Computed values

| formula | theory | d(Ta-O) for the reacting bond of reactant 1 [Å] | Mayer bond order of the first reactant's reacting tantalum–oxygen bond | first reactant's Hirshfeld charge on tantalum [e] | internuclear distance of the reacting H–Cl bond in the second reactant [Å] | MBO of the reacting H–Cl bond in reactant 2 |
|---|---|---|---|---|---|---|
| reaction of Ta(CH₃O)₅ with HCl to form Ta(CH₃O)₄Cl and CH₃OH in the gas phase | ωB97X-D3(BJ) | 1.92 | 1.05 | 0.87 | 1.28 | 0.99 |